Calculated properties

WReSSe3 (Pmn21) was studied in r2SCAN+rVV10, where its formation energy per atom equals -0.47 eV atom⁻¹. Lu3P2Se (Immm, #71) was studied in DFT (LDA), where its formation energy per atom equals -1.74 eV atom⁻¹.